DFT results

At the GGA-PBEsol level, lateral S transport along the coincidence interface of the (111) face of Ir with the Si-terminated (111) face of 3C-SiC (matched at 4:3 surface cells, rotated by 30°, SiC strained by 1.9% and 1.9%) (remark: the same calculation in r2SCAN missed its lab check; an idealized interface) shows an activation energy for migration of the S–vacancy pair on Ir sites along [-101] of 2.44 eV, an activation energy for migration of the S–vacancy pair on Ir sites along [1-21] of 2.44 eV, a S interstitial(cy) migration barrier along [-101] of 1.78 eV and a S interstitial(cy) migration barrier along [1-21] of 1.78 eV.